InTe (space group Fm-3m), +2.4% biaxial strain in the (111) plane by MACE-MPA-0 (machine-learned potential) -> lowest Γ-point phonon frequency excluding acoustic modes (imaginary reported as negative) 59.41 cm^-1